First-principles data

K3RbIn2Sb2 (Pm)
functional: PBEsol
lowest optical-branch frequency at the BZ center (negative for an imaginary mode): 23.49 cm^-1

rocksalt InN, -3% uniaxial strain along [110]
functional: optB88-vdW
lowest optical-branch frequency at the BZ center (negative for an imaginary mode): 205.2 cm^-1

Ta2Ru3Al (Cmmm, #65)
functional: SevenNet-l3i5 (machine-learned potential)
remark: doubtful: it relaxed to a cell whose proportions differ from the given one's by over 8%
lowest optical-branch frequency at the BZ center (negative for an imaginary mode): 46.16 cm^-1

Ca2RhCuN (P4/mmm, #123)
functional: SG4
lowest optical-branch frequency at the BZ center (negative for an imaginary mode): 27.93 cm^-1